zinc-blende CdTe, (110) in-plane biaxial strain of +1% / LDA / strain energy Es: 1.486 meV/atom / average of the two in-plane principal stresses (tension taken as positive): 0.708 GPa
rhombohedral WS₂, [112̄0]–[11̄00] shear strain: +1.2% / rVV10 / strain energy Es: 0.723 meV/atom / σ_shear: 1.040 GPa